Calculated properties

[GGA-PBEsol] orthorhombic intermetallic TaBe(130) slab in Cmcm: surface energy = 3.00 J/m2
[r²SCAN] cubic ordered ZnTe0.25S0.75(331) slab in P-43m: surface energy = 0.54 J/m2
[r²SCAN] B2 ScCu in Pm-3m, (100) surface: surface energy = 1.73 J/m2
[r²SCAN] tetragonal sodium calcium tin sulfide (Na2CaSnS4) in I-4, (101)-oriented surface (remark: perhaps lowered by a distortion): surface energy = 0.47 J/m2
[r²SCAN] hexagonal titanium chromium arsenide (TiCrAs) in P-62m, (11-21)-oriented surface, no spin: surface energy = 1.85 J/m2
[r²SCAN] MAX-phase chromium aluminum carbide(10-11) slab: surface energy = 2.11 J/m2
[r2SCAN+U] orthorhombic calcium manganate(210) slab: surface energy = 1.60 J/m2
[r²SCAN] cubic cadmium polonide(211) slab in F-43m: surface energy = 0.30 J/m2
[r²SCAN] TiSn2 in Fddd, (111) surface: surface energy = 0.98 J/m2
[r2SCAN+rVV10] monoclinic sodium tin selenide (Na2SnSe3) in Cc, (110)-oriented surface: surface energy = 0.32 J/m2
[r²SCAN] tetragonal intermetallic AcIr2Zn4(211) slab in P42/mnm: surface energy = 1.20 J/m2
[r²SCAN] Ba2V3O9 in P21, (010) surface (remark: may be polar): surface energy = 0.74 J/m2